Simulation summary

A surface O atom (bonded to 3 Hf, and to Si of the adsorbate; 0.9 Å below the adsorbate-free surface's top heavy atom) beside intact adsorbed SiPh(OMe)3 on hydroxylated m-HfO2(-111) with terminal and bridging OH coverages of 2.3 and 2.3 nm⁻² (coverage = 0.76/nm2) was studied in PBEsol ΔSCF on r2SCAN+rVV10 geometries (remark: its lab check passed, but had no case like this), where its O 1s core-electron binding energy (CEBE) from the adsorbate-free substrate's vacuum level on a scale anchored to one measured line equals 535.79 eV and its ΔEB(O 1s) relative to the substrate line equals 0.44 eV.